DFT results

Formula; Space group; System; Method; Remark; Specific surface energy [J/m2]
HfTiSi2; Pmc21; (010) surface, 10.3 Å film; DFT (LDA); doubtful: it includes the strain energy of another functional's geometry; 2.9